First-principles data

C₂Fe₅Sc₃ [P4/mbm] by GGA-PBE → enthalpy of formation -0.13 eV atom⁻¹
Hf₂N₅Ru₂V [I4/mmm] by LAK (remark: doubtful: it includes the strain energy of another functional's geometry) → enthalpy of formation -0.82 eV atom⁻¹
O₆PtSr₂Te [I4/m] by r²SCAN (remark: doubtful: it includes the strain energy of another functional's geometry) → enthalpy of formation -1.80 eV atom⁻¹
BiO₆Pb₂Ta [Amm2] by SevenNet-0+D3(BJ) (machine-learned potential) → enthalpy of formation -1.77 eV atom⁻¹
FeNi₃O₈Si₂ [Pmc2₁] by PBE+U → enthalpy of formation -2.18 eV atom⁻¹
Mg3SiGe2N6 [P31m], P31m order with 33% unlike pairs by PET-OMat-S (machine-learned potential) → enthalpy of formation -0.58 eV atom⁻¹
CaGd₃Pt₂Si₆ [P6/mmm] by PBE+U → enthalpy of formation 0.05 eV atom⁻¹
Ge₃Si [P3m1] by DFT-LDA → enthalpy of formation 0.02 eV atom⁻¹
AlO₃Ti [R3c] by GGA-PBEsol → enthalpy of formation -2.93 eV atom⁻¹
MgBi2TiS6 [R3] by GGA-PBEsol → enthalpy of formation -0.84 eV atom⁻¹
HfSSe [P-3m1], P-3m1 order with 12% unlike pairs by PBE+D3(BJ) → enthalpy of formation -1.51 eV atom⁻¹
AlB₂Fe₂ MAB phase by AM05 (remark: doubtful: it includes the strain energy of another functional's geometry) → enthalpy of formation -0.47 eV atom⁻¹
BrCuMgP [Pmm2] by GGA-PBE → enthalpy of formation -0.44 eV atom⁻¹
CrHf₂N₄Ti [P2/m] by MACE-MPA-0 (machine-learned potential) → enthalpy of formation -1.42 eV atom⁻¹
As₂B₃In₃P₄ [Cm] by GGA-PBEsol (remark: doubtful: it includes the strain energy of another functional's geometry) → enthalpy of formation 0.16 eV atom⁻¹
AsIn₄NP₂ [R3m] by GGA-PBE → enthalpy of formation -0.02 eV atom⁻¹
kotoite-type B₂Mg₃O₆ by GGA-PBE → enthalpy of formation -2.67 eV atom⁻¹
AuMg₂NiPr [P4/nmm] by GGA-PBE → enthalpy of formation -0.29 eV atom⁻¹
vanadium(IV) selenide, sheet by GGA-PBEsol → enthalpy of formation -0.70 eV atom⁻¹
Ba₂O₆SnTi [P4/mmm], input structure in space group P4/mmm by MACE-MPA-0 (machine-learned potential) → enthalpy of formation -2.77 eV atom⁻¹
GeO₄Ti [Cmmm] by GGA-PBE → enthalpy of formation -2.32 eV atom⁻¹
TaIrTe4 [Pmn21] by rev-vdW-DF2 (remark: doubtful: it includes the strain energy of another functional's geometry) → enthalpy of formation -0.25 eV atom⁻¹
GdPtTl [Pnma] by PBE+U → enthalpy of formation -0.71 eV atom⁻¹
Ca₂MnO₆Ti [Fm3̄m] by GGA-PBEsol (remark: not the ground state) → enthalpy of formation -2.80 eV atom⁻¹